First-principles data

palladium–barium neutral-atom pair in isolation, lowest electronic state found, classical scattering by the repulsive part of the potential, by centre-of-mass energy
functional: scalar-relativistic ωB97M-V
remark: not checked against measurements
momentum-transfer cross section (at 100 eV): 5.23 Å²
momentum-transfer cross section (at 300 eV): 3.50 Å²
momentum-transfer cross section (at 1000 eV): 2.03 Å²
momentum-transfer cross section (at 3000 eV): 1.10 Å²

reaction H2* → 2 H* on Al-terminated RuAl(100) precovered with 7.4 Al per nm², 1.07 nm² cell
functional: r²SCAN+rVV10//rev-vdW-DF2
remark: the same calculation in rev-vdW-DF2 missed its lab check on clean surfaces' barriers
reverse activation barrier from the separately adsorbed products: 0.68 eV
energy of the transition state relative to the gas-phase reactant: 0.70 eV
energy of the transition state less that on the clean surface, both relative to the gas: -0.10 eV

SiClI on Si-terminated MnP-type RhSi(011), axes b < a < c
functional: RPBE//rev-vdW-DF2
remark: the same calculation in rev-vdW-DF2 missed its lab check
formation energy (against HCl(g), SiH4(g), HI(g) and H2(g)): -2.06 eV

monoclinic HfO₂ [P2₁/c], H interstitial paired with C on the O site, on the O site with 3 Hf neighbours at a mean 2.08 Å, net spin 0 μB at charge +3 and 1 μB at charge +2, in a metastable form at charge +3
functional: DD-r²SCAN
remark: it has rearranged away from the named sites; one charge is never the lowest (negative U)
transition level above valence band (+3/+2): 2.69 eV
transition level below conduction band (+3/+2): 3.89 eV

the gas-phase dissociation Rh(C5Me5)⁻ → Rh⁻ + C5Me5
functional: ωB97M-V//ωB97X-D3(BJ)
remark: not checked against measurements; an atom's spin-orbit lowering may be too small
dissociation energy at 0 K: 2.54 eV

near-interface V_N, Si₃N₄ on the polar faces of Al₀.₂₅Ga₀.₇₅N, 0.8 Å into the Al0.25Ga0.75N from interface 2, the N face, (000-1), of Al0.25Ga0.75N against Si3N4, at a site bonded to 3 Ga + 1 Si, Fermi level at the VBM of Al0.25Ga0.75N, against N2 molecules
functional: HISS
remark: one site in one model; not converged with the cell's size; not checked against measurements
formation energy (charge -3): 17.94 eV

the aqueous half-reaction [SnCl2(OH)4]²⁻ + 2 H⁺ + 2 e⁻ ⇌ [SnCl2(OH)2]²⁻ + 2 H2O
functional: LC-ωPBE-D3(BJ)/SMD//B3LYP-D4 with no outer waters
remark: the same calculation in ωB97M-V/SMD missed its lab check; the method's mean absolute error on like measurements is 0.44 V
standard reduction potential vs SHE: 0.06 V

monoclinic ordered Hf₀.₅Zr₀.₅O₂ [Pc], Y on the Zr site, an ordered alloy, in its lowest form at each charge
functional: r²SCAN
remark: not checked against measurements
lowest principal value of the elastic dipole (positive if it expands the crystal) (charge -1, Fermi level at the valence band top): 5.4 eV
middle principal value of the elastic dipole (positive if it expands the crystal) (charge -1, Fermi level at the valence band top): 9.3 eV
highest principal value of the elastic dipole (positive if it expands the crystal) (charge -1, Fermi level at the valence band top): 12.1 eV

fluorine–manganese neutral-atom pair in isolation, lowest electronic state found, classical scattering by the repulsive part of the potential, by centre-of-mass energy
functional: scalar-relativistic CCSD(T)
remark: not checked against measurements
momentum-transfer cross section (at 100 eV): 2.20 Å²
momentum-transfer cross section (at 300 eV): 1.24 Å²
momentum-transfer cross section (at 1000 eV): 0.619 Å²
momentum-transfer cross section (at 3000 eV): 0.271 Å²

gaseous MoF2Cl4, name: tetrachlorodifluoromolybdenum
functional: ωB97M-V without VV10//ωB97X-D3(BJ)
remark: not checked against measurements
mean static electronic polarizability: 17.6 Å³

cubic NiAl [Pm-3m], under a constant hydrostatic pressure of 4 GPa, in tension along [100], other stresses relaxed, stress and strain counted from the hydrostatic state
functional: r²SCAN
remark: past the first instability in r2SCAN
true tensile stress (at 40% tensile strain): 35.6 GPa
true tensile stress (at 42.5% tensile strain): 38.6 GPa
true tensile stress (at 45% tensile strain): 41.2 GPa
true tensile stress (at 47.5% tensile strain): 43.4 GPa
true tensile stress (at 50% tensile strain): 45.3 GPa
true tensile stress (at 52.5% tensile strain): 46.8 GPa

the gas-phase ion-pair formation e⁻ + BCl3(NH3) → BCl2(NH3)⁺ + Cl⁻ + e⁻
functional: r²SCAN-D4//ωB97X-D3(BJ)
remark: not checked against measurements
thermochemical threshold energy at 0 K: 6.95 eV